crystal, case, method, remark, result
SiHOH adsorbed on Ru/Si-terminated CsCl-type RuSi(110), -, rev-vdW-DF2, -, closest Si(ads)–Ru(surf) contact 2.26 Å; d_min(Si_ads-Si_surf) 2.73 Å; closest H(ads)–Ru(surf) contact 1.69 Å; O-H bond length of the adsorbed species 0.97 Å; O-Si bond length of the adsorbed species 1.64 Å; Si-H bond length of the adsorbed species 1.83 Å
SiH2(NHtBu)2 adsorbed on bare Ru(0001), "coverage 0.63 per nm², intact", vdW-DF2, "at best metastable, as a reacted form is lower in r2SCAN+rVV10", shortest bond length between an Si atom of the adsorbate and an Ru atom of the surface 2.45 Å